Relaxed structures from a DFT study of the reaction SnH3* → SnH2* + H* (decomposition of an adsorbed fragment; the group's H moves to a surface Ge atom that is bonded to its site, and its Sn atom bonds to a surface Ge atom that is bonded to its site) at neighbouring atoms of two dimers in one row (Ge-SnH3 and Ge-H) on otherwise clean Ge(001)-2×1

They can include metastable forms and reference structures, such as a clean host or a free molecule. Learned potentials proposed many of the starting structures, and made any amorphous part.

A slab (Ge112H36Sn), relaxed in r2SCAN+rVV10 with the first 64 atoms held:
149
Lattice="16.001 0 0 0 16.001 0 0 0 25" pbc="T T F"
H 2 0.829 6
H 6 0.829 6
H 10.001 0.829 6
H 14.001 0.829 6
H 2 3.171 6
H 6 3.171 6
H 10.001 3.171 6
H 14.001 3.171 6
H 2 4.829 6
H 6 4.829 6
H 10.001 4.829 6
H 14.001 4.829 6
H 2 7.171 6
H 6 7.171 6
H 10.001 7.171 6
H 14.001 7.171 6
H 2 8.83 6
H 6 8.83 6
H 10.001 8.83 6
H 14.001 8.83 6
H 2 11.172 6
H 6 11.172 6
H 10.001 11.172 6
H 14.001 11.172 6
H 2 12.83 6
H 6 12.83 6
H 10.001 12.83 6
H 14.001 12.83 6
H 2 15.172 6
H 6 15.172 6
H 10.001 15.172 6
H 14.001 15.172 6
Ge 2 2 7
Ge 6 2 7
Ge 10.001 2 7
Ge 14.001 2 7
Ge 2 6 7
Ge 6 6 7
Ge 10.001 6 7
Ge 14.001 6 7
Ge 2 10.001 7
Ge 6 10.001 7
Ge 10.001 10.001 7
Ge 14.001 10.001 7
Ge 2 14.001 7
Ge 6 14.001 7
Ge 10.001 14.001 7
Ge 14.001 14.001 7
Ge 0 2 8.414
Ge 4 2 8.414
Ge 8.001 2 8.414
Ge 12.001 2 8.414
Ge 0 6 8.414
Ge 4 6 8.414
Ge 8.001 6 8.414
Ge 12.001 6 8.414
Ge 0 10.001 8.414
Ge 4 10.001 8.414
Ge 8.001 10.001 8.414
Ge 12.001 10.001 8.414
Ge 0 14.001 8.414
Ge 4 14.001 8.414
Ge 8.001 14.001 8.414
Ge 12.001 14.001 8.414
Ge 4.06 0.002 9.82
Ge 7.988 0.002 9.823
Ge 12.058 0 9.828
Ge 15.982 0 9.828
Ge 4.012 3.996 9.818
Ge 7.954 4.003 9.833
Ge 12.002 4.003 9.833
Ge 15.95 3.995 9.812
Ge 4.062 7.999 9.82
Ge 7.973 8 9.82
Ge 12.053 8.001 9.826
Ge 15.987 8.001 9.823
Ge 4.012 12.005 9.817
Ge 7.968 11.997 9.833
Ge 12.009 11.997 9.832
Ge 15.949 12.006 9.814
Ge 2.03 0 11.142
Ge 1.971 3.999 11.143
Ge 2.032 8.001 11.142
Ge 10.012 8.002 11.142
Ge 1.972 12.002 11.144
Ge 9.971 4.039 11.197
Ge 9.986 11.958 11.199
Ge 10.027 15.996 11.154
Ge 6.027 0.007 11.322
Ge 5.969 3.989 11.31
Ge 13.984 3.981 11.298
Ge 6.021 7.993 11.329
Ge 14.026 8.004 11.322
Ge 5.976 12.012 11.299
Ge 13.987 12.025 11.305
Ge 14.024 15.996 11.338
Ge 2.001 1.999 12.532
Ge 9.999 2.004 12.547
Ge 2.004 6 12.53
Ge 2.006 10.001 12.533
Ge 2 14.002 12.532
Ge 10.028 13.99 12.533
Ge 9.968 6.064 12.589
Ge 10 9.937 12.589
Ge 14.036 5.972 12.74
Ge 5.986 10.028 12.749
Ge 14.031 10.03 12.746
Ge 5.997 2.001 12.789
Ge 14.005 2.002 12.789
Ge 6.001 5.967 12.769
Ge 5.983 14.005 12.768
Ge 13.987 14.001 12.806
Ge 3.912 1.874 14.128
Ge 11.921 1.86 14.139
Ge 0.089 2.129 14.128
Ge 8.08 2.142 14.142
Ge 0.092 5.868 14.121
Ge 8.055 5.909 14.142
Ge 11.96 6.022 14.062
Ge 3.924 6.127 14.112
Ge 3.925 9.874 14.115
Ge 8.047 9.987 14.093
Ge 11.957 10.013 14.07
Ge 0.091 10.132 14.119
Ge 0.085 13.869 14.124
Ge 8.084 13.973 14.079
Ge 3.912 14.131 14.128
Ge 11.889 14.087 14.135
Ge 9.037 0.045 14.937
Ge 3.015 4.006 14.91
Ge 10.973 3.958 14.943
Ge 0.989 8.001 14.908
Ge 3.016 11.997 14.909
Ge 0.986 15.997 14.912
Ge 8.784 11.979 15.333
Ge 11.301 12.018 15.349
Ge 7.919 7.969 15.467
Ge 12.003 8.014 15.475
Ge 3.378 0.002 15.74
Ge 0.624 4.001 15.74
Ge 8.586 4.026 15.738
Ge 3.399 7.999 15.73
Ge 0.624 11.999 15.737
Ge 11.423 15.98 15.738
H 13.366 7.977 16.204
H 8.219 12.016 16.763
Sn 9.949 8.031 17.107
H 10.005 9.463 18.054
H 10.029 6.683 18.166

A slab (Ge112H36Sn), relaxed in r2SCAN+rVV10 with the first 64 atoms held:
149
Lattice="16.001 0 0 0 16.001 0 0 0 25" pbc="T T F"
H 2 0.829 6
H 6 0.829 6
H 10.001 0.829 6
H 14.001 0.829 6
H 2 3.171 6
H 6 3.171 6
H 10.001 3.171 6
H 14.001 3.171 6
H 2 4.829 6
H 6 4.829 6
H 10.001 4.829 6
H 14.001 4.829 6
H 2 7.171 6
H 6 7.171 6
H 10.001 7.171 6
H 14.001 7.171 6
H 2 8.83 6
H 6 8.83 6
H 10.001 8.83 6
H 14.001 8.83 6
H 2 11.172 6
H 6 11.172 6
H 10.001 11.172 6
H 14.001 11.172 6
H 2 12.83 6
H 6 12.83 6
H 10.001 12.83 6
H 14.001 12.83 6
H 2 15.172 6
H 6 15.172 6
H 10.001 15.172 6
H 14.001 15.172 6
Ge 2 2 7
Ge 6 2 7
Ge 10.001 2 7
Ge 14.001 2 7
Ge 2 6 7
Ge 6 6 7
Ge 10.001 6 7
Ge 14.001 6 7
Ge 2 10.001 7
Ge 6 10.001 7
Ge 10.001 10.001 7
Ge 14.001 10.001 7
Ge 2 14.001 7
Ge 6 14.001 7
Ge 10.001 14.001 7
Ge 14.001 14.001 7
Ge 0 2 8.414
Ge 4 2 8.414
Ge 8.001 2 8.414
Ge 12.001 2 8.414
Ge 0 6 8.414
Ge 4 6 8.414
Ge 8.001 6 8.414
Ge 12.001 6 8.414
Ge 0 10.001 8.414
Ge 4 10.001 8.414
Ge 8.001 10.001 8.414
Ge 12.001 10.001 8.414
Ge 0 14.001 8.414
Ge 4 14.001 8.414
Ge 8.001 14.001 8.414
Ge 12.001 14.001 8.414
Ge 4.049 0.005 9.825
Ge 7.966 0.003 9.823
Ge 12.033 0.008 9.84
Ge 15.966 0.001 9.83
Ge 4.01 3.997 9.815
Ge 7.954 3.986 9.831
Ge 12.049 3.975 9.818
Ge 15.957 4.002 9.812
Ge 4.053 8.007 9.813
Ge 7.989 8.003 9.819
Ge 12.071 8.014 9.813
Ge 15.98 8.003 9.834
Ge 4.016 11.996 9.831
Ge 7.953 12.004 9.836
Ge 12.012 11.999 9.838
Ge 15.941 11.997 9.817
Ge 2.015 0 11.143
Ge 1.975 4.007 11.148
Ge 10.011 3.978 11.133
Ge 2.033 8.001 11.146
Ge 10.043 8.038 11.112
Ge 1.966 11.997 11.146
Ge 9.987 0.008 11.17
Ge 9.975 11.946 11.184
Ge 6.017 0.01 11.334
Ge 14.001 0.004 11.345
Ge 5.968 4.007 11.305
Ge 14.007 4.022 11.316
Ge 6.017 8.02 11.302
Ge 14.019 8.012 11.34
Ge 5.982 11.983 11.335
Ge 13.984 11.98 11.324
Ge 10.133 6.007 12.392
Ge 1.989 2.001 12.528
Ge 2.022 6.004 12.543
Ge 1.989 9.999 12.541
Ge 1.991 14.002 12.531
Ge 9.996 14.004 12.531
Ge 9.953 1.965 12.64
Ge 9.986 9.964 12.591
Ge 6.003 6.013 12.729
Ge 5.96 2.028 12.792
Ge 14.014 2.028 12.78
Ge 13.996 6.011 12.792
Ge 6.012 9.989 12.817
Ge 13.949 10 12.821
Ge 5.959 13.996 12.772
Ge 14.003 13.985 12.778
Ge 8.205 6.036 13.793
Ge 3.884 1.885 14.128
Ge 0.087 2.148 14.13
Ge 11.947 2.241 14.141
Ge 0.092 5.883 14.117
Ge 11.892 5.928 14.085
Ge 3.951 6.143 14.137
Ge 3.91 9.871 14.129
Ge 0.063 10.131 14.126
Ge 11.918 13.805 14.106
Ge 0.079 13.867 14.126
Ge 8.054 13.907 14.078
Ge 3.892 14.13 14.132
Ge 7.977 2.234 14.247
Ge 8.098 9.978 14.181
Ge 11.85 10.093 14.158
Ge 0.968 0.004 14.906
Ge 11.311 0.028 14.901
Ge 8.832 0.057 14.911
Ge 3.019 4.027 14.919
Ge 0.986 8.01 14.915
Ge 3.003 11.994 14.918
Ge 11.272 7.978 15.283
Ge 8.873 4.281 15.387
Ge 8.76 7.857 15.351
Ge 8.871 11.984 15.413
Ge 3.361 0.008 15.74
Ge 0.626 4.022 15.743
Ge 11.424 4.104 15.736
Ge 3.382 8.008 15.748
Ge 0.612 11.997 15.741
Ge 11.42 11.983 15.776
H 11.777 7.925 16.739
H 8.117 12.074 16.758
H 6.142 6.065 17.119
Sn 7.868 6.057 17.154
H 8.37 6.092 18.804

A slab (Ge112H36Sn), relaxed in r2SCAN+rVV10 with the first 64 atoms held:
149
Lattice="16.001 0 0 0 16.001 0 0 0 25" pbc="T T F"
H 2 0.829 6
H 6 0.829 6
H 10.001 0.829 6
H 14.001 0.829 6
H 2 3.171 6
H 6 3.171 6
H 10.001 3.171 6
H 14.001 3.171 6
H 2 4.829 6
H 6 4.829 6
H 10.001 4.829 6
H 14.001 4.829 6
H 2 7.171 6
H 6 7.171 6
H 10.001 7.171 6
H 14.001 7.171 6
H 2 8.83 6
H 6 8.83 6
H 10.001 8.83 6
H 14.001 8.83 6
H 2 11.172 6
H 6 11.172 6
H 10.001 11.172 6
H 14.001 11.172 6
H 2 12.83 6
H 6 12.83 6
H 10.001 12.83 6
H 14.001 12.83 6
H 2 15.172 6
H 6 15.172 6
H 10.001 15.172 6
H 14.001 15.172 6
Ge 2 2 7
Ge 6 2 7
Ge 10.001 2 7
Ge 14.001 2 7
Ge 2 6 7
Ge 6 6 7
Ge 10.001 6 7
Ge 14.001 6 7
Ge 2 10.001 7
Ge 6 10.001 7
Ge 10.001 10.001 7
Ge 14.001 10.001 7
Ge 2 14.001 7
Ge 6 14.001 7
Ge 10.001 14.001 7
Ge 14.001 14.001 7
Ge 0 2 8.414
Ge 4 2 8.414
Ge 8.001 2 8.414
Ge 12.001 2 8.414
Ge 0 6 8.414
Ge 4 6 8.414
Ge 8.001 6 8.414
Ge 12.001 6 8.414
Ge 0 10.001 8.414
Ge 4 10.001 8.414
Ge 8.001 10.001 8.414
Ge 12.001 10.001 8.414
Ge 0 14.001 8.414
Ge 4 14.001 8.414
Ge 8.001 14.001 8.414
Ge 12.001 14.001 8.414
Ge 4.047 0 9.817
Ge 7.969 0.001 9.815
Ge 12.053 0 9.824
Ge 15.973 0.001 9.828
Ge 4.014 4.002 9.821
Ge 7.958 3.99 9.833
Ge 12.029 3.989 9.827
Ge 15.953 4.002 9.81
Ge 4.06 8.001 9.824
Ge 7.994 8.001 9.832
Ge 12.039 8 9.838
Ge 15.971 8.001 9.837
Ge 4.014 11.999 9.822
Ge 7.956 12.009 9.829
Ge 12.028 12.01 9.824
Ge 15.953 11.999 9.81
Ge 2.019 0.001 11.143
Ge 1.973 4.006 11.145
Ge 2.028 8.002 11.144
Ge 1.972 11.996 11.145
Ge 10.008 15.995 11.132
Ge 9.993 4.023 11.165
Ge 10.018 7.999 11.181
Ge 9.992 11.969 11.154
Ge 6.013 0.001 11.316
Ge 14.01 0.001 11.341
Ge 5.976 4.021 11.314
Ge 14 4.021 11.309
Ge 6.029 8.002 11.325
Ge 14.003 8.002 11.347
Ge 5.977 11.984 11.315
Ge 13.999 11.983 11.308
Ge 1.999 2.001 12.528
Ge 10.014 1.956 12.549
Ge 1.999 6.004 12.539
Ge 1.999 9.999 12.54
Ge 1.997 14.001 12.528
Ge 10.01 14.021 12.529
Ge 10.021 5.999 12.558
Ge 10.019 10 12.555
Ge 5.954 2.015 12.755
Ge 14.025 2.025 12.768
Ge 6.008 6.004 12.793
Ge 13.975 5.996 12.802
Ge 6.009 10.001 12.793
Ge 13.973 10.009 12.801
Ge 5.956 13.99 12.758
Ge 14.02 13.979 12.768
Ge 3.897 1.882 14.13
Ge 0.092 2.14 14.124
Ge 8.037 2.139 14.079
Ge 11.955 2.234 14.115
Ge 0.075 5.873 14.121
Ge 11.887 5.874 14.132
Ge 8.12 5.971 14.089
Ge 3.919 6.14 14.13
Ge 3.921 9.866 14.13
Ge 8.12 10.042 14.088
Ge 0.073 10.129 14.121
Ge 11.884 10.148 14.13
Ge 11.94 13.791 14.099
Ge 0.088 13.86 14.125
Ge 8.047 13.877 14.07
Ge 3.897 14.123 14.129
Ge 0.973 -0.001 14.902
Ge 8.845 0.01 14.855
Ge 11.323 0.013 14.858
Ge 3.01 4.018 14.917
Ge 0.976 8.001 14.913
Ge 3.009 11.987 14.916
Ge 11.31 8.011 15.194
Ge 8.739 8.006 15.287
Ge 8.881 4.036 15.399
Ge 8.881 11.979 15.397
Ge 3.368 0.001 15.737
Ge 0.619 4.009 15.742
Ge 3.371 8.003 15.746
Ge 0.618 11.991 15.742
Ge 11.426 4.032 15.784
Ge 11.426 11.994 15.783
H 8.113 3.963 16.736
H 8.108 12.044 16.732
Sn 10.11 8.003 17.529
H 10.032 6.589 18.493
H 10.025 9.409 18.502

A slab (Ge112H38Sn), relaxed in r2SCAN+rVV10 with the first 64 atoms held:
151
Lattice="16.001 0 0 0 16.001 0 0 0 25" pbc="T T F"
H 2 0.829 6
H 6 0.829 6
H 10.001 0.829 6
H 14.001 0.829 6
H 2 3.171 6
H 6 3.171 6
H 10.001 3.171 6
H 14.001 3.171 6
H 2 4.829 6
H 6 4.829 6
H 10.001 4.829 6
H 14.001 4.829 6
H 2 7.171 6
H 6 7.171 6
H 10.001 7.171 6
H 14.001 7.171 6
H 2 8.83 6
H 6 8.83 6
H 10.001 8.83 6
H 14.001 8.83 6
H 2 11.172 6
H 6 11.172 6
H 10.001 11.172 6
H 14.001 11.172 6
H 2 12.83 6
H 6 12.83 6
H 10.001 12.83 6
H 14.001 12.83 6
H 2 15.172 6
H 6 15.172 6
H 10.001 15.172 6
H 14.001 15.172 6
Ge 2 2 7
Ge 6 2 7
Ge 10.001 2 7
Ge 14.001 2 7
Ge 2 6 7
Ge 6 6 7
Ge 10.001 6 7
Ge 14.001 6 7
Ge 2 10.001 7
Ge 6 10.001 7
Ge 10.001 10.001 7
Ge 14.001 10.001 7
Ge 2 14.001 7
Ge 6 14.001 7
Ge 10.001 14.001 7
Ge 14.001 14.001 7
Ge 0 2 8.414
Ge 4 2 8.414
Ge 8.001 2 8.414
Ge 12.001 2 8.414
Ge 0 6 8.414
Ge 4 6 8.414
Ge 8.001 6 8.414
Ge 12.001 6 8.414
Ge 0 10.001 8.414
Ge 4 10.001 8.414
Ge 8.001 10.001 8.414
Ge 12.001 10.001 8.414
Ge 0 14.001 8.414
Ge 4 14.001 8.414
Ge 8.001 14.001 8.414
Ge 12.001 14.001 8.414
Ge 4.055 0.003 9.827
Ge 7.982 0.002 9.825
Ge 12.034 0.006 9.842
Ge 15.967 0.001 9.833
Ge 4.014 3.994 9.821
Ge 7.957 3.997 9.817
Ge 12.04 3.985 9.805
Ge 15.947 3.997 9.822
Ge 4.052 8.007 9.814
Ge 7.984 8.004 9.812
Ge 12.067 8.014 9.808
Ge 15.987 8.002 9.826
Ge 4.02 11.998 9.836
Ge 7.955 11.998 9.83
Ge 12.004 11.995 9.834
Ge 15.933 12.001 9.826
Ge 2.02 0 11.144
Ge 1.974 4 11.148
Ge 10.005 3.963 11.108
Ge 2.032 8 11.147
Ge 10.033 8.035 11.106
Ge 1.965 12.001 11.146
Ge 9.995 0.015 11.184
Ge 9.968 11.98 11.183
Ge 6.03 0.007 11.331
Ge 14.005 0.003 11.35
Ge 5.981 3.992 11.308
Ge 13.985 3.987 11.325
Ge 6.017 8.015 11.302
Ge 14.025 8.007 11.324
Ge 5.992 11.992 11.342
Ge 13.965 12.006 11.337
Ge 10.111 6 12.368
Ge 1.99 1.998 12.536
Ge 2.025 6 12.539
Ge 1.991 10 12.537
Ge 1.994 14.002 12.535
Ge 10.026 14.001 12.532
Ge 9.992 2.022 12.58
Ge 9.973 9.968 12.566
Ge 5.999 6.004 12.723
Ge 5.992 2.011 12.804
Ge 13.97 2.003 12.819
Ge 14.033 5.998 12.764
Ge 6.001 9.987 12.813
Ge 13.988 9.998 12.795
Ge 5.987 14.005 12.788
Ge 13.974 14.002 12.814
Ge 8.199 6.009 13.796
Ge 11.913 5.992 14.017
Ge 3.902 1.874 14.131
Ge 0.076 2.136 14.133
Ge 0.104 5.874 14.124
Ge 3.949 6.135 14.133
Ge 3.905 9.871 14.131
Ge 11.874 9.991 14.097
Ge 0.077 10.131 14.135
Ge 0.077 13.875 14.129
Ge 8.098 13.968 14.089
Ge 3.904 14.135 14.136
Ge 11.871 14.087 14.142
Ge 11.862 1.931 14.156
Ge 8.062 2.101 14.201
Ge 8.092 9.945 14.174
Ge 0.977 0.005 14.917
Ge 3.026 4.012 14.916
Ge 0.992 8.004 14.917
Ge 3.008 12.002 14.919
Ge 9.087 0.017 14.999
Ge 11.27 4.022 15.307
Ge 11.243 7.953 15.313
Ge 11.28 12.02 15.336
Ge 8.772 4.206 15.36
Ge 8.74 7.827 15.353
Ge 8.785 11.983 15.37
Ge 3.37 0.006 15.748
Ge 11.462 0.001 15.733
Ge 0.634 4.007 15.743
Ge 3.388 8.002 15.747
Ge 0.619 12.005 15.742
H 11.795 7.906 16.75
H 11.794 4.109 16.753
H 8.239 12.046 16.807
H 11.783 11.989 16.79
Sn 7.951 6.01 17.186
H 6.229 5.996 17.277
H 8.578 6.012 18.792

A slab (Ge112H36Sn), relaxed in r2SCAN+rVV10 with the first 64 atoms held:
149
Lattice="16.001 0 0 0 16.001 0 0 0 25" pbc="T T F"
H 2 0.829 6
H 6 0.829 6
H 10.001 0.829 6
H 14.001 0.829 6
H 2 3.171 6
H 6 3.171 6
H 10.001 3.171 6
H 14.001 3.171 6
H 2 4.829 6
H 6 4.829 6
H 10.001 4.829 6
H 14.001 4.829 6
H 2 7.171 6
H 6 7.171 6
H 10.001 7.171 6
H 14.001 7.171 6
H 2 8.83 6
H 6 8.83 6
H 10.001 8.83 6
H 14.001 8.83 6
H 2 11.172 6
H 6 11.172 6
H 10.001 11.172 6
H 14.001 11.172 6
H 2 12.83 6
H 6 12.83 6
H 10.001 12.83 6
H 14.001 12.83 6
H 2 15.172 6
H 6 15.172 6
H 10.001 15.172 6
H 14.001 15.172 6
Ge 2 2 7
Ge 6 2 7
Ge 10.001 2 7
Ge 14.001 2 7
Ge 2 6 7
Ge 6 6 7
Ge 10.001 6 7
Ge 14.001 6 7
Ge 2 10.001 7
Ge 6 10.001 7
Ge 10.001 10.001 7
Ge 14.001 10.001 7
Ge 2 14.001 7
Ge 6 14.001 7
Ge 10.001 14.001 7
Ge 14.001 14.001 7
Ge 0 2 8.414
Ge 4 2 8.414
Ge 8.001 2 8.414
Ge 12.001 2 8.414
Ge 0 6 8.414
Ge 4 6 8.414
Ge 8.001 6 8.414
Ge 12.001 6 8.414
Ge 0 10.001 8.414
Ge 4 10.001 8.414
Ge 8.001 10.001 8.414
Ge 12.001 10.001 8.414
Ge 0 14.001 8.414
Ge 4 14.001 8.414
Ge 8.001 14.001 8.414
Ge 12.001 14.001 8.414
Ge 4.055 0.004 9.825
Ge 7.985 0.003 9.829
Ge 12.032 0.007 9.846
Ge 15.97 0.001 9.831
Ge 4.014 3.994 9.821
Ge 7.954 3.997 9.818
Ge 12.04 3.984 9.806
Ge 15.948 3.997 9.821
Ge 4.051 8.007 9.811
Ge 7.982 8.004 9.812
Ge 12.065 8.014 9.809
Ge 15.988 8.002 9.825
Ge 4.021 11.997 9.836
Ge 7.954 11.999 9.831
Ge 12.006 11.995 9.834
Ge 15.934 12.001 9.825
Ge 2.021 -0.001 11.144
Ge 1.974 4 11.147
Ge 10.004 3.963 11.11
Ge 2.032 8 11.146
Ge 10.032 8.038 11.11
Ge 1.967 12.001 11.146
Ge 9.999 0.013 11.199
Ge 9.97 11.976 11.183
Ge 6.027 0.007 11.329
Ge 14.009 0.001 11.346
Ge 5.979 3.992 11.31
Ge 13.987 3.988 11.325
Ge 6.014 8.016 11.299
Ge 14.026 8.007 11.321
Ge 5.992 11.991 11.343
Ge 13.968 12.004 11.336
Ge 10.106 5.997 12.368
Ge 1.991 1.998 12.535
Ge 2.025 6 12.539
Ge 1.991 10 12.536
Ge 1.995 14.002 12.535
Ge 10.02 13.987 12.544
Ge 9.982 2.033 12.599
Ge 9.965 9.974 12.574
Ge 5.994 6.006 12.722
Ge 5.987 2.009 12.802
Ge 13.98 2.002 12.814
Ge 14.035 6 12.762
Ge 6 9.984 12.812
Ge 13.991 9.997 12.793
Ge 5.984 14.007 12.786
Ge 13.981 14.001 12.81
Ge 8.191 6.02 13.795
Ge 11.919 5.984 14.018
Ge 3.9 1.875 14.13
Ge 0.08 2.135 14.132
Ge 0.104 5.874 14.123
Ge 3.948 6.136 14.134
Ge 3.904 9.872 14.13
Ge 11.883 9.995 14.099
Ge 0.078 10.131 14.133
Ge 0.08 13.874 14.128
Ge 8.087 13.967 14.098
Ge 3.905 14.136 14.135
Ge 11.887 14.078 14.144
Ge 11.882 1.924 14.157
Ge 8.042 2.108 14.221
Ge 8.084 9.946 14.181
Ge 0.979 0.004 14.917
Ge 3.026 4.013 14.916
Ge 0.992 8.004 14.917
Ge 3.009 12.002 14.918
Ge 9.081 0.023 14.982
Ge 11.282 4.016 15.327
Ge 11.246 7.952 15.302
Ge 8.771 4.215 15.361
Ge 8.742 7.83 15.355
Ge 8.788 11.982 15.375
Ge 11.297 12.016 15.369
Ge 3.371 0.006 15.748
Ge 0.633 4.008 15.742
Ge 3.387 8.003 15.747
Ge 0.619 12.005 15.743
Ge 11.458 15.997 15.716
H 11.799 7.909 16.737
H 8.224 12.043 16.805
Sn 7.948 6.018 17.188
H 6.225 6.01 17.277
H 8.572 6.025 18.794
